Within DFT (r2SCAN), TiFe4Ga3 in Pmmm is found to have an E_form of -0.12 eV/atom. Within r²SCAN+rVV10, ZnTe in P-3m1, #164 is found to have a Vzz at the Zn nucleus of 1.28 ×10²¹ V/m², a η of the EFG at Zn of 0.00, a Zn quadrupolar coupling magnitude of 3.76 MHz, a highest zero-field quadrupole resonance frequency of the Zn nuclei of 1.13 MHz, a Vzz at the Te nucleus of 1.04 ×10²¹ V/m² and a η of the EFG at Te of 0.00. VSnCaF6 in P-31c, #163 was studied in r²SCAN+U, where its bulk modulus B0 equals 61 GPa. Within DFT (r2SCAN), ZnRh4Zr2Mg in R-3m, #166 is found to have an unscreened free-carrier plasma energy ħω_p of 3.21 eV, a lowest bulk plasmon energy of 13.74 eV, a localized surface plasmon resonance quality factor −ε1/ε2 at 633 nm of 0.18, a total solar absorptance of an opaque surface of 43 %, a T_lum (film thickness 10 nm) of 34 % and an energy width ΔE of the hyperbolic window of 0.00 eV. Rh2RuLaB in P4/mmm, #123 was studied in DFT (r2SCAN), where its mean ε2 over 800–2500 nm (interband only, no Drude term) equals 23. Within DFT (r2SCAN), Ga4PdRh5 in P4/mmm, #123 is found to have an ε2^inter(0.5 eV) of 66, an ε2^inter(0.75 eV) of 42, an ε2^inter(1 eV) of 35, an ε2^inter(1.25 eV) of 32, an ε2^inter(1.5 eV) of 24 and an ε2^inter(2 eV) of 18. Bi2Sn2In3 in Immm, #71 was studied in r²SCAN+rVV10, where its energy width ΔE of the hyperbolic window equals 0.00 eV and its mean ε2 over 800–2500 nm (interband only, no Drude term) equals 63. Within hybrid DFT (HSE06), Mn5(HAsO4)2(AsO4)2·4H2O in C2/c, #15 is found to have a max abs(m) in Mn atomic spheres of 4.27 Bohr magnetons. NbLaBa2O6 in R-3, #148 was studied in DFT (r2SCAN), where its mh (∥ ab) equals 2.7 m_e and its mh* along c equals 3.8 m_e. MoSmO4Cl in C2/m, #12 was studied in hybrid DFT (HSE06) (remark: 4f levels left out), where its calculated minimum direct band gap equals 4.28 eV. Bi3InZr5 in P63/mcm, #193 was studied in DFT (r2SCAN), where its Vzz at the In nucleus equals 7.01 ×10²¹ V/m², its η of the EFG at In equals 0.00, its In quadrupolar coupling magnitude equals 131 MHz, its highest zero-field quadrupole resonance frequency of the In nuclei equals 21.8 MHz, its Vzz at the Bi nucleus equals -5.13 ×10²¹ V/m² and its η of the EFG at Bi equals 0.34. LuCs3Sb2O6 in P-3m1, #164 was studied in DFT (r2SCAN), where its average Bader charge of Cs equals 0.82 e, its average Bader charge of Lu equals 2.27 e, its average Bader charge of Sb equals 1.71 e and its average Bader charge of O equals -1.36 e. ZnFeO5As in P212121, #19 was studied in r²SCAN+U, where its elastic tensor component C11 equals 131 GPa, its elastic tensor component C12 equals 33.2 GPa, its elastic tensor component C13 equals 56.2 GPa, its elastic tensor component C22 equals 84.2 GPa, its elastic tensor component C23 equals 41.6 GPa and its elastic tensor component C33 equals 204 GPa. Within DFT (r2SCAN), CuCaSi in P63/mmc, #194 is found to have a σ_abs/V for a small spherical nanoparticle in water at λ = 400–700 nm of 36 μm²/μm³ and a σ_abs/V for a small spherical nanoparticle in water at λ = 700–1350 nm of 5.2 μm²/μm³. MnPd3Pt in Cmcm was studied in DFT (r2SCAN), where its Mn–Pd nearest-neighbor distance equals 2.52 Å, its Mn–Pt nearest-neighbor distance equals 2.55 Å and its closest Pd–Pd contact distance equals 2.68 Å. Within DFT (r2SCAN), VTiSi in Pnma, #62 is found to have a Vzz at the Ti nucleus of 1.50 ×10²¹ V/m², a η of the EFG at Ti of 0.04, a Ti quadrupolar coupling magnitude of 8.94 MHz, a highest zero-field quadrupole resonance frequency of the Ti nuclei of 1.91 MHz, a Vzz at the V nucleus of -2.41 ×10²¹ V/m² and a η of the EFG at V of 0.07. C7H6O2S5 in P21, #4 was studied in r²SCAN+rVV10 shifted to the HSE06 gap, where its threshold energy for direct absorption of 1 per micrometer equals 3.02 eV, its calculated absorption onset relative to the band gap equals 0.18 eV, its threshold energy for direct absorption of 10 per micrometer equals 3.03 eV, its absorption coefficient at 589 nm from direct transitions equals 0.00 per μm and its ideal solar cell efficiency for a 0.5 μm thick absorber with direct absorption only equals 3.0 %. Within DFT (r2SCAN), Ga3Ag2Mg4 in C2/m, #12 is found to have an energy width ΔE of the hyperbolic window of 0.00 eV and a mean ε2 over 800–2500 nm (interband only, no Drude term) of 65. Within DFT (r2SCAN), PtRu4V5 in P4/mmm, #123 is found to have an E_form of -0.32 eV/atom. Within r²SCAN+U, NpGdBa2O6 in Fm-3m, #225 is found to have an average atomic basin volume of barium from Bader analysis of 25.0 Å3, an average atomic basin volume of gadolinium from Bader analysis of 13.8 Å3, an average atomic basin volume of neptunium from Bader analysis of 14.5 Å3 and an average atomic basin volume of oxygen from Bader analysis of 15.2 Å3. Within r²SCAN+rVV10 shifted to the HSE06 gap, Tl3ICl2 in Immm, #71 is found to have a static refractive index n(0) of 2.21, a clamped-ion dielectric permittivity ε(∞) of 4.90, a n at 589 nm of 2.35, a birefringence in the long-wavelength limit of 0.012, a Δn(589 nm) of 0.022 and a threshold energy for direct absorption of 1 per micrometer of 2.71 eV. CuSbF5 in C2/c, #15 was studied in r²SCAN+U+rVV10, where its occupation n_3d per Cu atom equals 9.1, its Cu 3d-band center vs. VBM (occupied states) equals -2.89 eV, its occupation n_5s per Sb atom equals 1.7, its Sb 5s-band center vs. VBM (occupied states) equals -4.96 eV, its occupation n_5p per Sb atom equals 1.1 and its Sb 5p-band center vs. VBM (occupied states) equals -3.85 eV. Zn5Ni5Sr2 in Pmmm, #47 was studied in DFT (r2SCAN), where its real dielectric function ε1(633 nm) equals -7.9 and its ε2 at 633 nm equals 12. C10H18N8S2 in C2/c, #15 was studied in r²SCAN+rVV10, where its average atomic basin volume of carbon from Bader analysis equals 8.3 Å3, its average atomic basin volume of hydrogen from Bader analysis equals 6.4 Å3, its average atomic basin volume of nitrogen from Bader analysis equals 13.0 Å3 and its average atomic basin volume of sulfur from Bader analysis equals 26.3 Å3.